First-principles data

Crystal, Symmetry, System, Theory, Remark, Result
a shorted capacitor of tetragonal (P4mm) PbTiO3 (001) between Co-ended CoAl(001) electrodes, -, "17 cation planes thick, ending in TiO2, CsCl-type CoAl strained to fit the film, abrupt single-domain model", LDA on r2SCAN+rVV10 geometries, "the same calculation in HSE06 missed its lab check; carriers spilled into the film in r2SCAN+rVV10, so barriers and fields reflect a pinned band edge, not the interface", electron barrier (interface that the polarization points away from) 0.65 eV; electron barrier (interface that the polarization points toward) -0.30 eV; hole barrier (interface that the polarization points away from) 0.94 eV; hole barrier (interface that the polarization points toward) 1.90 eV
a-Si3N4 with an areal density of 4.3 per nm² for NH2 and 4.3 per nm² for NH, -, "reaction N-H* + Hf(NMe2)4 → N-Hf(NMe2)3* + HNMe2 (Hf(NMe2)4 = tetrakis(dimethylamido)hafnium) at a full inhibitor layer of 1,2,4-triazole (bound by triazole + NH2* → C2H2N3* + NH3; 3.4 per nm²), less one molecule per cell,, 1.16 nm² cell", r2SCAN+rVV10, one patch of a glass that a learned potential made; the slab has a lower form, Bader charge of the reacting Hf atom at the transition state 2.41 e
the gas-phase dissociative ionization e⁻ + CrO2HEt → CrO2Et⁺ + H + 2 e⁻, -, -, B2GP-PLYP-D3(BJ)//ωB97X-D3(BJ), not checked against measurements, thermochemical threshold energy at 0 K 11.20 eV
interstitial fluorine in amorphous indium zinc oxide (In:Zn = 1:2), -, "at a site where it rests at charge -1 as a fluoride ion, with F bonded to In at 2.23 Å, Zn at 2.32 Å, In at 2.53 Å, In at 2.56 Å, Fermi level at the conduction band minimum, against ½F2", HSE06, a learned potential made the glass; not checked against measurements; one site in one model, formation energy (charge -1) -2.92 eV
a-InGaO (In:Ga = 2:1), -, "O atom (bonded to 3 In and 1 Ga; 2.78 Å from the defect) at an O vacancy holding one H (charge +1; as H on metal; the missing O was bonded to 1 In and 2 Ga; nearest metals Ga at 2.1 Å, Ga at 2.5 Å, In at 3.1 Å, Ga at 3.2 Å and Ga at 3.6 Å)", HSE06 on r2SCAN geometries, such values missed their lab check; a learned potential made the glass, quadrupole coupling C_Q of ¹⁷O 2.68 MHz
HfZrO4, Pc, "N on O's site next to a vacancy of O, polar orthorhombic phase, Hf and Zr in alternate (001) planes, charge 0, spin 1/2, on the O site with 1 Hf and 2 Zr at a mean 2.11 Å and the O site with 2 Hf and 2 Zr at a mean 2.19 Å, about C1 symmetry, nucleus: N with 2 Zr at 2.07 to 2.23 Å and 2 Hf at 2.13 to 2.15 Å, part of the defect, 4.47 Å from the atom with the most spin", PBEsol on HSE06 geometries, -, isotropic ¹⁴N hyperfine coupling a 2.42 MHz; axial ¹⁴N hyperfine coupling b (A∥ = a + 2b) 1.65 MHz; net spin on the atom (in its Voronoi cell) 0.058 electrons
surface reaction CH3C(CH)O(ads) + O(ads) → CH3C(C)O(ads) + OH(ads) on Mo(110), -, -, RPBE//rev-vdW-DF2, -, activation barrier from the separately adsorbed reactants 1.29 eV
N dopant at the O site of amorphous Ga-Zn-O with cation ratio Ga:Zn = 2:1, -, "at an O site originally bonded to Ga at 1.94 Å, Zn at 1.97 Å, Zn at 1.98 Å, Ga at 2.13 Å, Fermi level at the conduction band minimum, against ½N2 and ½O2", HISS, "a learned potential made the glass; not checked against measurements, and a related check on crystals missed; one site in one model", formation energy (charge +1) 7.28 eV; formation energy (charge -1) 2.53 eV
amorphous TiO2 with 4.1 OH per nm², -, "reaction [C6H6N]* + MoCl5 → Cl* + [C6H6N]MoCl4 at a full inhibitor layer of aniline (bound by aniline + OH* → C6H6N* + H2O; 2.7 per nm²), 1.46 nm² cell, gas at 10 Pa", transition-state theory on rev-vdW-DF2//r2SCAN+rVV10, "not checked against measurements; from a constrained structure, not a true saddle; in the adsorbed product the ligand only bridges to the surface; its electronic state is in doubt; one patch of a glass that a learned potential made; the products lie above the transition state; with estimated vibrations", "log10 of the net rate per site in s⁻¹, ignoring competing reactions (250 °C) 4.1; log10 of the net rate per site in s⁻¹, ignoring competing reactions (400 °C) 4.1; log10 of the net rate per site in s⁻¹, ignoring competing reactions (550 °C) 4.0"
amorphous In-Ga-Zn oxide (In:Ga:Zn = 10:1:1), -, "In atom (with a share of the trapped electrons; neighbours O at 2.16, 2.18 and 2.22 Å; nearest metal In at 2.90 Å; 2.62 Å from the defect) at interstitial H (charge -1; as a hydroxyl; nearest metals In at 2.4 Å, In at 2.5 Å, In at 2.5 Å, In at 2.6 Å and In at 3.1 Å)", LAK ΔSCF on r2SCAN geometries, "not checked against measurements; a learned potential made the glass; it may ionize in a larger cell; metals trap two of the electrons, and in HSE06 such forms are almost never as stable as charge +1; includes a lasting rearrangement of the glass; without the cell's charged background, about 0.2 eV higher per unit of positive charge", core-level In 3d binding-energy shift (relative to its element's mean in the defect-free film) -0.49 eV
gas-phase bond fission of RuCl2Br yielding RuClBr + Cl, -, -, PBE0-D3(BJ)//ωB97X-D3(BJ), not checked against measurements, bond dissociation energy at 0 K 2.53 eV
gas-phase conversion of BBr3 to BBr2Cl via protonolysis by HCl with release of HBr, -, -, ωB97X-D3(BJ), -, B-Cl distance (new bond in the first product) 1.73 Å; B-Cl Mayer bond order (new bond in the first product) 1.36; Hirshfeld charge on the B in the first product 0.11 e; H-Br distance (new bond in the second product) 1.42 Å; H-Br Mayer bond order (new bond in the second product) 0.99
aqueous oxidation of the Si-H bond of Si(OSiH3)3-H (a cluster model of silicon's native oxide) by HO2⁻, -, "3 further explicit waters, etchant at 1 mol/L, multistep oxidation", ωB97M-V/C-PCM//B3LYP-D4, this method missed its lab check, "Gibbs energy of the reactant complex relative to the separated reactants (25 °C) 30.6 kJ/mol; Gibbs energy of the first transition state relative to the separated reactants (Si-O forms, 25 °C) 33.6 kJ/mol; Gibbs energy of the intermediate relative to the separated reactants (adduct, 25 °C) -7.5 kJ/mol; Gibbs energy of the product complex relative to the separated reactants (25 °C) -460.2 kJ/mol"
a-InGaZnO4 (cooling rate 270 K/ps), -, "In atom (with a share of the trapped electrons; neighbours O at 2.09, 2.22, 2.25 and 2.26 Å; nearest metal In at 2.68 Å; 2.05 Å from the defect) at an O vacancy (charge 0; the missing O was bonded to 3 In and 1 Ga; nearest metals In at 1.5 Å, In at 2.1 Å, In at 2.4 Å, Ga at 2.8 Å and In at 3.7 Å)", r2SCAN ΔSCF, not checked against measurements; a learned potential made the glass, core-level In 3d binding-energy shift (relative to its element's mean in the defect-free film) -0.03 eV
wurtzite GaN, P63mc, "As-for-Ga substitution (AsGa), neutral, 1e20 defects/cm³", HSE06 (partly with r2SCAN force constants) + T-matrix and Boltzmann transport, the same calculation in r2SCAN missed its lab check, mean phonon-defect scattering rate from the mass change alone (1 THz) 0.00024 ns⁻¹; mean phonon-defect scattering rate from the mass change alone (1.5 THz) 0.0013 ns⁻¹; mean phonon-defect scattering rate from the mass change alone (2 THz) 0.0044 ns⁻¹; mean phonon-defect scattering rate from the mass change alone (3 THz) 0.029 ns⁻¹; mean phonon-defect scattering rate from the mass change alone (4 THz) 0.17 ns⁻¹; mean phonon-defect scattering rate from the mass change alone (6 THz) 0.74 ns⁻¹
Co1 Si1, P213, substitutional Si on the Co sublattice paired with a single Co vacancy, r2SCAN, this method missed its lab check on diffusion in compounds, "migration barrier 3.39 eV; activation energy of diffusion, formation plus migration (stoichiometric crystal at 300 °C) 8.28 eV"